Relaxed structures from a DFT study of a vacancy of Al next to interstitial H in AlN (P63mc)

They can include metastable forms, forms that only their symmetry keeps from distorting, and reference structures, such as a clean host or a free molecule. Many lattices were held, and may come from another functional. Learned potentials proposed many of the starting structures, and made any amorphous part.

A supercell with the defect (35 Al, 1 H and 36 N atoms, charge -1, net moment 1 μB), relaxed in r2SCAN:
72
Lattice="-7.7678 -2.6908 -4.9789 7.7678 2.6908 -4.9789 4.6607 -8.0725 4.9789" pbc="T T T"
N -1.556 -0.91 -8.065
N 1.548 -0.899 -8.046
Al -0.007 -1.795 -7.458
N -1.56 -4.483 -5.568
N 4.633 -4.476 -5.558
N -3.111 -1.806 -5.565
N -0.007 -1.797 -5.559
N 3.101 -1.783 -5.561
N 4.665 0.894 -5.569
N 1.545 -4.449 -5.54
Al 1.554 -6.281 -5.052
Al 4.678 -6.275 -4.984
Al -3.113 -3.59 -4.974
Al -0.01 -3.587 -4.97
Al 3.101 -3.579 -4.968
Al -1.577 -0.919 -4.951
Al 1.545 -0.892 -4.972
Al 4.657 -0.897 -4.973
Al 6.22 1.789 -4.98
N -4.658 -6.27 -3.07
N -1.561 -6.269 -3.092
N 1.548 -6.28 -3.115
N 4.668 -6.271 -3.087
N 7.768 -6.285 -3.077
N -3.111 -3.586 -3.074
N -0.01 -3.586 -3.075
N 3.105 -3.584 -3.07
N 6.209 -3.585 -3.075
N -1.551 -0.9 -3.066
N 1.552 -0.898 -3.073
N 4.659 -0.9 -3.073
N 7.766 -0.894 -3.072
Al -3.101 -7.169 -2.47
Al 0.002 -7.178 -2.456
Al 3.092 -7.17 -2.54
Al 6.215 -7.168 -2.491
Al -4.664 -4.482 -2.48
Al -1.559 -4.491 -2.483
Al 1.547 -4.502 -2.526
Al 4.665 -4.484 -2.492
Al 7.801 -4.468 -2.528
Al -3.113 -1.787 -2.487
Al -0.002 -1.795 -2.481
Al 3.105 -1.796 -2.482
Al 6.217 -1.803 -2.489
Al 9.326 -1.81 -2.477
Al 4.658 0.897 -2.485
N 3.298 -7.28 -0.667
N -1.551 -9.897 -0.579
N -0.118 -7.244 -0.644
N 6.22 -7.176 -0.589
N -1.565 -4.485 -0.585
N 4.658 -4.482 -0.588
N 7.747 -4.496 -0.591
N 10.908 -4.503 -0.563
N 1.551 -4.415 -0.622
N 0.002 -1.809 -0.584
N 3.104 -1.802 -0.582
H 1.5 -5.383 -0.271
Al 0.001 -8.933 -0.007
Al -1.526 -6.3 -0.006
Al 4.688 -6.253 0.033
Al 7.774 -6.273 -0.001
Al -0.026 -3.592 0.016
Al 3.123 -3.589 0.021
Al 6.22 -3.589 0
Al 1.55 -0.905 0.011
N 4.679 -6.273 1.917
N 7.776 -6.292 1.886
N 1.58 -6.265 2.099
Al 3.098 -7.16 2.495
Al 6.229 -7.171 2.508

A supercell with the defect (35 Al, 1 H and 36 N atoms, charge -1, net moment 1 μB), relaxed in HSE06:
72
Lattice="-7.7678 -2.6908 -4.9789 7.7678 2.6908 -4.9789 4.6607 -8.0725 4.9789" pbc="T T T"
N -1.556 -0.912 -8.066
N 1.547 -0.899 -8.045
Al -0.006 -1.797 -7.459
N -1.561 -4.481 -5.567
N 4.63 -4.475 -5.557
N -3.113 -1.805 -5.564
N -0.007 -1.795 -5.559
N 3.1 -1.783 -5.559
N 4.664 0.894 -5.569
N 1.543 -4.446 -5.536
Al 1.55 -6.28 -5.058
Al 4.679 -6.273 -4.986
Al -3.116 -3.59 -4.973
Al -0.011 -3.587 -4.969
Al 3.099 -3.579 -4.967
Al 1.545 -0.892 -4.971
Al 4.657 -0.897 -4.972
Al 6.22 1.786 -4.981
Al -1.578 -0.931 -4.948
N -4.66 -6.269 -3.069
N -1.563 -6.267 -3.091
N 1.547 -6.28 -3.116
N 4.669 -6.27 -3.088
N 7.767 -6.284 -3.076
N -3.113 -3.584 -3.073
N -0.012 -3.584 -3.073
N 3.104 -3.583 -3.068
N 6.208 -3.585 -3.075
N -1.552 -0.898 -3.065
N 1.551 -0.898 -3.072
N 4.658 -0.9 -3.072
N 7.766 -0.895 -3.071
Al 3.094 -7.17 -2.565
Al -3.102 -7.167 -2.469
Al -0.002 -7.177 -2.452
Al 6.216 -7.167 -2.492
Al -4.665 -4.483 -2.48
Al -1.561 -4.49 -2.482
Al 1.546 -4.502 -2.527
Al 4.666 -4.482 -2.493
Al 7.803 -4.465 -2.528
Al -3.116 -1.786 -2.487
Al -0.002 -1.795 -2.48
Al 3.105 -1.795 -2.482
Al 6.216 -1.803 -2.49
Al 9.325 -1.815 -2.474
Al 4.656 0.897 -2.485
N 3.318 -7.29 -0.682
N -1.552 -9.898 -0.578
N -0.116 -7.241 -0.642
N 6.22 -7.177 -0.588
N -1.566 -4.484 -0.583
N 4.656 -4.481 -0.587
N 7.742 -4.498 -0.588
N 10.908 -4.504 -0.557
N 1.55 -4.416 -0.622
N 0.002 -1.809 -0.584
N 3.103 -1.802 -0.581
H 1.486 -5.381 -0.266
Al -0.002 -8.928 -0.007
Al -1.525 -6.303 -0.007
Al 7.774 -6.272 0
Al 4.701 -6.247 0.037
Al -0.026 -3.592 0.016
Al 3.12 -3.588 0.022
Al 6.219 -3.587 0.001
Al 1.549 -0.904 0.011
N 4.677 -6.273 1.918
N 7.775 -6.292 1.887
N 1.578 -6.265 2.1
Al 3.093 -7.156 2.501
Al 6.228 -7.171 2.51

A supercell with the defect (35 Al, 1 H and 36 N atoms, charge -1, net moment 1 μB), relaxed in PBEsol:
72
Lattice="-7.7678 -2.6908 -4.9789 7.7678 2.6908 -4.9789 4.6607 -8.0725 4.9789" pbc="T T T"
N -1.553 -0.903 -8.069
N 1.55 -0.9 -8.049
Al -0.008 -1.788 -7.455
N -1.556 -4.487 -5.566
N 1.55 -4.466 -5.553
N 4.636 -4.476 -5.564
N -3.104 -1.804 -5.565
N 0.003 -1.809 -5.557
N 3.104 -1.786 -5.563
N 4.672 0.896 -5.57
Al 1.562 -6.288 -5.028
Al 4.675 -6.276 -4.987
Al -3.107 -3.587 -4.976
Al -0.007 -3.59 -4.972
Al 3.101 -3.58 -4.974
Al -1.563 -0.877 -4.976
Al 1.544 -0.889 -4.978
Al 4.658 -0.892 -4.975
Al 6.225 1.794 -4.982
N -4.655 -6.272 -3.074
N -1.553 -6.271 -3.089
N 1.558 -6.283 -3.109
N 4.668 -6.272 -3.093
N 7.769 -6.29 -3.076
N -3.108 -3.588 -3.075
N -0.003 -3.591 -3.074
N 3.105 -3.584 -3.074
N 6.203 -3.583 -3.074
N -1.547 -0.907 -3.073
N 1.556 -0.897 -3.075
N 4.661 -0.898 -3.073
N 7.765 -0.892 -3.074
Al -3.096 -7.174 -2.48
Al 0.015 -7.171 -2.461
Al 3.102 -7.171 -2.47
Al 6.21 -7.171 -2.486
Al -4.661 -4.482 -2.484
Al -1.555 -4.491 -2.485
Al 1.553 -4.505 -2.519
Al 4.66 -4.489 -2.491
Al 7.774 -4.484 -2.525
Al -3.105 -1.789 -2.49
Al 0.002 -1.796 -2.49
Al 3.107 -1.794 -2.486
Al 6.215 -1.798 -2.486
Al 9.323 -1.789 -2.486
Al 4.666 0.902 -2.485
N -1.547 -9.891 -0.584
N -0.128 -7.241 -0.628
N 3.247 -7.243 -0.631
N 6.237 -7.172 -0.586
N -1.565 -4.483 -0.585
N 4.667 -4.484 -0.59
N 7.759 -4.493 -0.596
N 10.901 -4.497 -0.591
N 1.554 -4.432 -0.614
N 0.009 -1.809 -0.589
N 3.108 -1.803 -0.584
H 1.551 -5.424 -0.285
Al 0.011 -8.95 -0.001
Al -1.547 -6.287 0.002
Al 4.662 -6.281 0.006
Al 7.781 -6.275 -0.001
Al -0.02 -3.594 0.012
Al 3.13 -3.594 0.012
Al 6.222 -3.593 -0.002
Al 1.554 -0.905 0.007
N 4.684 -6.272 1.909
N 7.781 -6.284 1.892
N 1.561 -6.269 2.088
Al 3.114 -7.172 2.462
Al 6.231 -7.169 2.499

A supercell with the defect (35 Al, 1 H and 36 N atoms, charge -1, net moment 1 μB), relaxed in RPBE:
72
Lattice="-7.7678 -2.6908 -4.9789 7.7678 2.6908 -4.9789 4.6607 -8.0725 4.9789" pbc="T T T"
N -1.552 -0.901 -8.068
N 1.551 -0.901 -8.049
Al -0.009 -1.788 -7.455
N -1.556 -4.487 -5.567
N 1.549 -4.472 -5.557
N 4.634 -4.476 -5.565
N -3.104 -1.803 -5.565
N 0.002 -1.81 -5.558
N 3.103 -1.787 -5.563
N 4.672 0.896 -5.57
Al 1.563 -6.29 -5.019
Al 4.673 -6.277 -4.987
Al -3.107 -3.586 -4.977
Al -0.007 -3.591 -4.974
Al 3.101 -3.582 -4.975
Al -1.563 -0.873 -4.977
Al 1.544 -0.888 -4.979
Al 4.657 -0.893 -4.975
Al 6.225 1.795 -4.982
N -4.654 -6.274 -3.075
N -1.55 -6.273 -3.089
N 1.558 -6.284 -3.104
N 4.666 -6.273 -3.092
N 7.769 -6.292 -3.077
N -3.108 -3.589 -3.075
N -0.002 -3.592 -3.075
N 3.104 -3.585 -3.075
N 6.201 -3.583 -3.074
N -1.547 -0.909 -3.074
N 1.556 -0.896 -3.076
N 4.66 -0.897 -3.074
N 7.764 -0.893 -3.075
Al -3.094 -7.175 -2.481
Al 3.101 -7.17 -2.457
Al 6.21 -7.172 -2.486
Al -4.661 -4.483 -2.484
Al -1.555 -4.492 -2.486
Al 1.553 -4.506 -2.517
Al 4.66 -4.49 -2.491
Al 7.77 -4.487 -2.532
Al -3.106 -1.79 -2.491
Al 0.002 -1.797 -2.491
Al 3.107 -1.794 -2.487
Al 6.214 -1.799 -2.487
Al 9.323 -1.787 -2.491
Al 4.666 0.903 -2.485
Al 0.016 -7.17 -2.449
N -1.547 -9.891 -0.584
N -0.115 -7.231 -0.615
N 3.236 -7.234 -0.618
N 6.24 -7.171 -0.587
N -1.565 -4.484 -0.586
N 4.669 -4.485 -0.59
N 7.763 -4.491 -0.602
N 10.898 -4.495 -0.596
N 1.554 -4.437 -0.61
N 0.009 -1.81 -0.589
N 3.108 -1.805 -0.584
H 1.55 -5.421 -0.29
Al 0.011 -8.945 -0.003
Al -1.545 -6.29 0
Al 4.662 -6.284 0.005
Al 7.782 -6.273 -0.001
Al -0.022 -3.595 0.011
Al 3.132 -3.596 0.011
Al 6.224 -3.594 -0.003
Al 1.554 -0.905 0.006
N 4.685 -6.272 1.908
N 7.782 -6.281 1.892
N 1.562 -6.272 2.069
Al 3.119 -7.175 2.456
Al 6.232 -7.168 2.499
